| crystal | system | method | remark | result |
|---|---|---|---|---|
| bare (1̄11) surface of monoclinic HfO₂ | F atom (in F3S; bonded to S) of reacted SF4 (split into F3S (on Hf and O) and F (on Hf)), adsorbate coverage of 0.76 per nm² | r2SCAN+rVV10 | other products may be lower | fluorine–sulfur bond length 1.56 angstrom; Δz above the uppermost heavy atom of the adsorbate-free surface 2.2 angstrom |
| alpha-quartz SiO₂ | S_O-Fᵢ, charge state +1, C1 symmetry | HSE06 at r2SCAN's lattice | - | bond length r(F–S) in the defect centre 1.605 angstrom |